Simulation summary

| formula | case | method | remark | ΔE vs. 0.875 KTaO3 (perovskite) + 0.125 KNbO3 (perovskite) [meV per formula unit] |
|---|---|---|---|---|
| Nb-substituted perovskite KTaO3 (1 Nb on Ta sites per 8 formula units) | stress-free | r²SCAN+rVV10 | not checked against measurements | 4.4 |